- Ag₂CuAl (space group I-4m2): PBEsol volume 14.8 Å³ per atom
- ordered Y₃Sc₀.₅In₀.₅N₄ (space group C2/m): r²SCAN computed band gap 0.92 eV